crystal & symmetry & system & theory & electron affinity χ [eV] \\
\hline
In3PAsSb & Imm2 & (010) surface, 4.4 Å film & DFT (PBEsol) & 3.83 \\
CdI2-type hafnium diselenide & - & isolated sheet, 4 monolayers & MS2 & 5.18 \\
Sr2Cl2BrI & R3m & (11-20) surface, 9.6 Å film & DFT (PBE) & 2.83 \\
beta-silver telluride & P2$_1$/c & (010) facet, 4.4 Å thick layer & DFT-LDA & 4.22 \\